Simulation summary

Calculations on a Cl atom (bonded to W) of intact adsorbed WCl5 on clean Ir(111) surface (coverage 0.98 per nm²) with PBEsol ΔSCF on r²SCAN+rVV10 geometries (remark: its lab check passed, but had no case like this; a charge-transfer final state, so the main line may lie higher) yield a Cl 2p3/2 binding energy (referenced to the Fermi level, calibrated to one measured line) of 197.83 eV.

Calculations on a Cl atom (in Cl4W; bonded to W, and to 2 W of the surface) of reacted WCl6 (split into Cl4W (on W) and 2 × Cl (on W)) on clean W(110) surface (coverage 0.88 per nm²) with RPBE ΔSCF on r²SCAN+rVV10 geometries (remark: its lab check passed, but had no case like this; other products may be lower) yield a Cl 2p3/2 binding energy (referenced to the Fermi level, calibrated to one measured line) of 199.46 eV.

Calculations on a Cl atom (in Cl4Ta; bonded to Ta, and to Co of the surface; one of 2 alike) of the adsorbed product of the step TaCl5 → TaCl4* + Cl* on clean Co(0001) surface (coverage 1.19 per nm²) with RPBE ΔSCF on r²SCAN+rVV10 geometries (remark: its lab check passed, but had no case like this; the product may have lower forms) yield a Cl 2p3/2 binding energy (referenced to the Fermi level, calibrated to one measured line) of 198.77 eV.

With PBEsol ΔSCF on r²SCAN+rVV10 geometries, we obtain for a Cl atom (bonded to Ga of the surface; accepting an H bond from O) of reacted SiMe3Cl (split into C3H10OSi (with OH from the slab, with no bond to the surface) and Cl (on Ga)) on OH/H-terminated GaN(10-10) (one OH on each top-layer Ga, one H on each top-layer N) (coverage 1.01 per nm²) (remark: its lab check passed, but had no case like this; other products may be lower) a Cl 2p3/2 BE (vs. E<sub>vac</sub> of the adsorbate-free surface, one-point calibration to experiment) of 203.87 eV.

With PBEsol ΔSCF on r²SCAN+rVV10 geometries, we obtain for a Cl atom (bonded to 3 Pd of the surface) of reacted HCl (split into Cl (on Pd) and H (on Pd)) on bare Pd(111) (coverage 0.95 per nm²) (remark: other products may be lower) a Cl 2p3/2 binding energy (referenced to the Fermi level, calibrated to one measured line) of 198.08 eV.

Calculations on a Cl atom (in Cl3Ge; bonded to Ge, and to Zr of the surface; one of 2 alike) of reacted GeCl4 (split into Cl3Ge (on O and Zr) and Cl (on Zr)) on clean (-111) face of ZrO<sub>2</sub> in the monoclinic phase (coverage 0.75 per nm²) with HSE06 ΔSCF on r²SCAN+rVV10 geometries (remark: its lab check passed, but had no case like this; other products may be lower) yield a Cl 2p3/2 BE (vs. E<sub>vac</sub> of the adsorbate-free surface, one-point calibration to experiment) of 205.44 eV.

With PBEsol ΔSCF on r²SCAN+rVV10 geometries, we obtain for a Cl atom (in Cl4Si2; bonded to Si; one of 4 alike) of reacted Si2Cl6 (split into Cl4Si2 (on O) and 2 × Cl (on Ga)) on adsorbate-free β-Ga<sub>2</sub>O<sub>3</sub>(010) (coverage 0.73 per nm²) (remark: its lab check passed, but had no case like this; the surface is metastable, as it has a lower form; other products may be lower) a Cl 2p3/2 BE (vs. E<sub>vac</sub> of the adsorbate-free surface, one-point calibration to experiment) of 205.01 eV.

Calculations on a Cl atom (bonded to Ga, and to Si of the surface; one of 2 alike) of intact adsorbed GaCl3 on clean Si-Co-Si trilayer-terminated CoSi<sub>2</sub>(111) (coverage 0.91 per nm²) with PBEsol ΔSCF on r²SCAN+rVV10 geometries (remark: its lab check passed, but had no case like this; partly dissociated, with a bond stretched by over 18%; at best metastable, as a reacted form is lower) yield a Cl 2p3/2 binding energy (referenced to the Fermi level, calibrated to one measured line) of 198.73 eV.